## Ba2AuSn2 in C2/m
r²SCAN results
Fermi-level density of states g(E_F) in the presence of SOC: 0.62 per eV per atom

## TiSbS₄ in C2/m
r²SCAN+rVV10 results
density of states at the Fermi energy: 0.34 per eV per atom

## FePd₃Zn₂ in P4/mmm
r²SCAN results
average Bader charge of Fe: 0.65 e
average Bader charge of Pd: -0.52 e
average Bader charge of Zn: 0.45 e

## LaTa2O5N in Pc
HSE results
calculated direct gap E_g^dir: 3.74 eV
calculated band-gap energy (incl. SOC): 3.52 eV
calculated lowest direct bandgap including spin-orbit interaction: 3.71 eV